DFT results

GdBi17Te17Se18S in P1 by r2SCAN+rVV10 => D_calc 7.16 g/cm3, formation energy ΔEcp relative to the most competing phases 63 meV atom⁻¹, cohesive energy 2.98 eV/atom
NbO-type tungsten mononitride by r2SCAN, from the Fermi surface => direction-averaged plasma frequency 5.46 eV